crystal	symmetry	case	functional	remark	result	experiment
ordered Cd0.75Hg0.25Se	Pc, monoclinic	-	Stillinger-Weber (force field)	-	volume per atom 28 Å³ per atom	-
ScInGa2Al4O12	Pm	-	HSEsol	-	calculated E_gap 4.7 eV	-
TaNb2MoAs8	Cm	Al substituting for As (next to 3 Nb and 2 Ta), 4.17% Al	GGA-PBEsol	-	unit-cell edge length a 13.57 Å; lattice parameter b 3.341 Å; lattice constant c 9.310 Å; ⟨d⟩ from the doped site to its 5 NNs 2.800 Å; change in cell volume per atom 0.080 %	-
ordered Sn0.5Ge0.5Se	Pmc21, orthorhombic	2D sheet, 3 layers	rev-vdW-DF2	-	electron effective mass m* 0.47 m0	-
WMo2S3Se3	Cm, monoclinic	2D sheet, 2 layers	PBE+D3(BJ)	-	mean NN distance 2.443 Å; thickness d from the bottommost to the topmost atom 9.694 Å; mean layer spacing 6.259 Å	-
Ge5Si	P3m1, trigonal	Si_{i}^{×} center, 24-atom cell, Si-rich	DFT-LDA	doubtful	formation enthalpy 3.5 eV	-
RhCo2	Immm	(010) surface, 7.2 Å film	GGA-PBEsol	-	net magnetic moment μ 1.5 μB per atom	-
YLuO3	R3c, rhombohedral	-	MACE-MPA-0 (machine-learned potential)	-	ΔEf -3.8 eV/atom	-
ordered FeGe0.5Si0.5	P21, monoclinic	-	MACE-MPA-0 (machine-learned potential)	without LO-TO splitting	top zone-centre optical mode 347 cm⁻¹	-
Ru3Ga	P63/mmc	(0001) surface, 6.5 Å film	DFT-LDA	-	electronic DOS in a window of about ±0.2 eV centered on the Fermi energy 1.327 states/eV per atom; max. atomic spin moment ms 0.000 μ_B	-
YTaSi2	Pmc21, orthorhombic	(010) surface plane, 10.6 Å film	GGA-PBE	doubtful: it includes the strain energy of another functional's geometry	surface energy per unit area 1.5 J m⁻²	-
Ta4Co2N	Fd-3m, cubic	B_{i}^{×} center, 28-atom cell, from the pure elements	SevenNet-0 (machine-learned potential)	-	formation enthalpy 0.2 eV	-
AlOCl	Pmmn, orthorhombic	2D sheet, 2 layers	DFT-LDA	-	ionization potential 8.0 eV	-
CsTlClBr	P4mm	-	HSE06@PBE	-	calculated E_gap 3.7 eV	-
Li5Al4	P-3m1, trigonal	(10-10) surface plane, 7.7 Å film	GGA-PBEsol	-	electronic DOS in a window of about ±0.2 eV centered on the Fermi energy 0.347 states/eV per atom	-
tetragonal ZrO2	-	(100) surface plane, 5.4 Å film	r²SCAN	-	CBM depth below vacuum 1.9 eV	ZrO2 (phase not stated): electron affinity 2.07 eV